Computed values

LDA gives MnCr2S4 (manganese thiochromite) (space group P-1) (remark: doubtful: it includes the strain energy of another functional's geometry) an enthalpy of formation of -0.85 eV per atom. PBEsol predicts that BaH2CdO2Cl2 (space group P3m1) has an enthalpy of formation of -1.59 eV per atom.